Computed values

## Y3ZnN (space group Pm-3m), (110) surface, ending in half a plane of Y over YZnN
DFT-r2SCAN results
isotropic surface stress f (tensile positive): 1.9 N/m

## GeInTe2(0001) surface (space group R-3m, No. 166), terminated by half a layer of In, with Te beneath
r2SCAN+rVV10 results
isotropic surface stress f (tensile positive): 0.5 N/m

## Sc4Pt5In (space group P4/mmm), (001) surface, ending in half a plane of In over Pt
DFT-r2SCAN results
isotropic surface stress f (tensile positive): 1.0 N/m

## Al13Fe3(11-20) surface (space group R3c, No. 161), terminated by half a layer of Al, with 2 Al beneath
DFT-r2SCAN results
isotropic surface stress f (tensile positive): 3.0 N/m

## CuSb3Ti5(10-10) surface (space group P63/mcm, No. 193), Sb-terminated, with Ti beneath
DFT-r2SCAN results
isotropic surface stress f (tensile positive): 2.7 N/m

## orthorhombic lanthanum dititanate(010) surface (space group Cmc21, No. 36), O-terminated, with LaO beneath
DFT-r2SCAN results
isotropic surface stress f (tensile positive): 1.2 N/m

## FeMoTa4(103) surface (space group P4/mmm, No. 123), FeMoTa4-terminated, with FeMoTa4 beneath
DFT-r2SCAN results
isotropic surface stress f (tensile positive): 3.4 N/m

## beta-dimolybdenum nitride(001) surface, Mo-terminated, with N beneath
DFT-r2SCAN results
isotropic surface stress f (tensile positive): 8.0 N/m

## Mn3O7Zn(0001) surface (space group R-3, No. 148), Zn-terminated, with 7 O beneath
r2SCAN+U results
isotropic surface stress f (tensile positive): -0.7 N/m

## GdPd2Si(010) surface (space group Pnma, No. 62), Pd-terminated, with GdSi beneath
DFT-r2SCAN results
isotropic surface stress f (tensile positive): 0.4 N/m

## C2MoY(001) surface (space group Pnma, No. 62), C-terminated, with Mo beneath
DFT-r2SCAN results
isotropic surface stress f (tensile positive): -2.3 N/m

## Bi2NiMnO6 (bismuth nickel manganese oxide) (space group P21/c, No. 14), (10-1) surface, terminated by half a layer of O, with half a layer of O, O, Bi2NiMn, O, 2 O, 2 O and O beneath
r2SCAN+U results
isotropic surface stress f (tensile positive): 1.3 N/m

## Cu2InLa(110) surface (space group Fm-3m, No. 225), Cu2InLa-terminated, with Cu2InLa beneath
DFT-r2SCAN results
isotropic surface stress f (tensile positive): 2.0 N/m

## Cr2Te4Zn(111) surface (space group Fd-3m, No. 227), terminated by half a layer of Cr, with Zn beneath
r2SCAN+rVV10 results
isotropic surface stress f (tensile positive): 0.0 N/m

## WFe2 (space group P63/mmc), (10-11) surface, ending in half a plane of Fe over 2 Fe
DFT-r2SCAN results
isotropic surface stress f (tensile positive): 3.5 N/m

## SrMnSb2 (space group P4/nmm), (001) surface, ending in half a plane of Sb over Sr
r2SCAN+rVV10 results
isotropic surface stress f (tensile positive): 0.6 N/m

## Al5C3N (space group P63/mmc), (10-12) surface, ending in half a plane of Al over Al, half a plane of N, C, half a plane of Al and Al
DFT-r2SCAN results
isotropic surface stress f (tensile positive): -0.2 N/m

## La5Ru2 (space group C2/c), (001) surface, ending in half a plane of La over La and La
DFT-r2SCAN results
isotropic surface stress f (tensile positive): 0.7 N/m

## Gd2GeO5(210) surface (space group Pnma, No. 62), terminated by 3 O, with 2 O beneath
DFT-r2SCAN results
isotropic surface stress f (tensile positive): 2.1 N/m

## Sr3Ir2C (space group C2/c), (101) surface, ending in Sr over Ir
DFT-r2SCAN results
isotropic surface stress f (tensile positive): 1.4 N/m

## EuRhSi3(100) surface (space group I4mm, No. 107), EuRhSi3-terminated, with EuRhSi3 beneath
DFT-r2SCAN results
isotropic surface stress f (tensile positive): 1.7 N/m

## MnSi2Zr(103) surface (space group Immm, No. 71), terminated by half a layer of ZrSi2, with half a layer of Mn, half a layer of ZrSi2 and 2 Si beneath
DFT-r2SCAN results
isotropic surface stress f (tensile positive): 1.1 N/m

## γ-Nb4N3 (space group I4/mmm), (101) surface, ending in half a plane of Nb over NbN
DFT-r2SCAN results
isotropic surface stress f (tensile positive): 0.9 N/m

## HfSi2Zr2(201) surface (space group P4/mbm, No. 127), Si-terminated, with Zr beneath
DFT-r2SCAN results
isotropic surface stress f (tensile positive): 1.6 N/m

## Mg4NiPt3(001) surface (space group I4/mmm, No. 139), terminated by half a layer of NiPt, with 2 Mg beneath
DFT-r2SCAN results
isotropic surface stress f (tensile positive): 0.9 N/m

## Ag2Ba(10-11) surface (space group P6/mmm, No. 191), Ag-terminated, with Ba beneath
DFT-r2SCAN results
isotropic surface stress f (tensile positive): 0.2 N/m

## AlCOSc(0001) surface (space group R-3m, No. 166), terminated by half a layer of Sc, with O beneath
DFT-r2SCAN results
isotropic surface stress f (tensile positive): -4.5 N/m

## Th2Pd2In (space group P4/mbm), (201) surface, ending in Pd over Th
DFT-r2SCAN results
isotropic surface stress f (tensile positive): 1.5 N/m

## HfMgN2(21-34) surface (space group R-3m, No. 166), HfMgN2-terminated, with HfMgN2 beneath
DFT-r2SCAN results
isotropic surface stress f (tensile positive): 0.7 N/m

## Cr3N2 (space group R-3c), (01-12) surface, ending in half a plane of Cr over N
DFT-r2SCAN results
isotropic surface stress f (tensile positive): 0.8 N/m

## Ni3Se4Te2(100) surface (space group C2/m, No. 12), Te-terminated, with Ni beneath
DFT-r2SCAN results
isotropic surface stress f (tensile positive): 2.1 N/m

## TaB (tantalum monoboride) (space group Cmcm, No. 63), (010) surface, B-terminated, with Ta beneath
DFT-r2SCAN results
isotropic surface stress f (tensile positive): 3.1 N/m